Simulation summary

P in place of an interfacial Al atom in the RuAl(110)/Ti(0001) coincidence cell, one impurity atom per 1.26 nm², near-coincidence match of 10:18 surface cells, in-plane rotation 5.3°, misfit accommodated by straining the titanium -2.2% and -4.2% by PBEsol (remark: the same calculation in r2SCAN missed its lab check; an idealized interface, with no sites tried inside the Ti; the conductor would break within itself first) -> Rice-Wang change in the work of separation per solute atom (negative if embrittling) (solute on the RuAl fracture surface) -0.42 eV
cubic Y2O3 (Ia-3), Hf on Y's site next to N on O's site, charge +1, spin 1/2, on the Y site with 6 O at a mean 2.28 Å, about C1 symmetry, nucleus: Y with 5 O at 2.24 to 2.33 Å and 1 N at 2.40 Å, 2.4 Å from the atom with the most spin by r²SCAN on HSE06 geometries -> net spin on the atom (in its Voronoi cell) -0.004 electrons
the reaction Al(CH3)3* → Al(CH3)2* + CH3* on Rh(211) precovered with 1.7 acac per nm², 1.78 nm² cell, acac: acetylacetonate by rev-vdW-DF2 (remark: this method missed its lab check on clean surfaces' barriers; any barrier to entering the layer is left out; only an estimate, as no saddle converged) -> energy of the transition state relative to the gas-phase reactant -2.24 eV
dissociation step N2(a) → 2 N(a) over Mo(321) with an adlayer of 12.6 NH per nm², surface cell area 1.11 nm² by rev-vdW-DF2 (remark: the barrier may be too high, as the path starts above the reactants' lowest state; the layer rearranges into a higher form than its reference, and a lower one may exist) -> N-N distance in the transition state (breaking bond) 1.75 Å, magnitude of the transition state's imaginary frequency (rigid slab) 598 cm-1, net Bader charge on the adsorbate in the transition state -1.90 e, zero-point correction to the forward barrier -0.06 eV